Q: What does PBEsol ΔSCF on r²SCAN+rVV10 geometries give for an O atom (in O4Ru; bonded to Ru, and to C of the surface) of reacted RuO4 (turned into CH3O4Ru (with CH3 from the slab, on Si)) on amorphous SiO2 with 2.1 OSiMe3 and 2.1 OH per nm² (coverage 0.69 per nm²) (remark: not checked against measurements; one small patch, and a learned potential made the glass; the surface is metastable, as it has a lower form; other products may be lower)?
A: The O 1s core-electron binding energy shift (ΔCEBE) relative to O bound to Ru in an isolated RuO4 molecule is -2.33 eV.

Task: estimate the LAK ΔSCF on r²SCAN geometries result for an O atom (neighbours Zn at 2.01 Å (which has 3 O), Ga at 2.03 Å (3 O), In at 2.16 Å (5 O), In at 2.40 Å (6 O); 2.63 Å from the defect) at an O vacancy holding one H (charge -1; as H on metal; the missing O was bonded to 2 Ga and 1 Zn; nearest metals Zn at 1.7 Å, Ga at 1.7 Å, Ga at 2.9 Å, Ga at 3.5 Å and In at 3.8 Å) in amorphous InGaZnO4 with a low mass density of 4.75 g cm⁻³ (remark: not checked against measurements; a learned potential made the glass; metals trap two of the electrons, and in HSE06 such forms are almost never as stable as charge +1; without the cell's charged background, about 0.2 eV higher per unit of positive charge).
Answer: ΔBE(O 1s) relative to the O mean in the defect-free film -0.38 eV

Q: What does HSE06 ΔSCF on r²SCAN geometries give for the silicon-hydrogen pair (Si_Hf–H_i) in monoclinic HfZrO4 (HZO) (Pc) (polar orthorhombic phase, Hf and Zr in alternate (001) planes, charge -1, atom: O with 1 Hf at 2.07 Å and 2 Zr at 2.07 to 2.15 Å, 2.2 Å from the defect) (remark: such values missed their lab check)?
A: The O 1s XPS chemical shift vs. the equivalent site in the defect-free crystal is -0.93 eV and the O 1s binding energy minus its site-averaged value in the defect-free lattice is -0.69 eV.

Q: What does r²SCAN ΔSCF on r²SCAN+rVV10 geometries give for an O atom (in C6H18HfN3O3; bonded to 2 O) of the adsorbed product of the step O-Hf(NMe2)3* + O3 → O-Hf(NMe2)2(NMeCH2-OOOH)* (earlier: Hf(NMe2)4 binds at O-H and loses NMe2 as HNMe2) on hydroxylated monoclinic HfO2 (-111) facet with 2.3 terminal OH and 2.3 μ-OH groups per nm² (coverage 0.76 per nm²) (remark: not checked against measurements; the product may have lower forms; less sure, as electrons probably drifted into a level that the hole pulls down)?
A: The core-level O 1s binding-energy shift (relative to O bonded to 2 O in gaseous O3) is -8.05 eV and the final-state (screening) part of the O 1s shift (relative to O bonded to 2 O in gaseous O3) is -3.47 eV.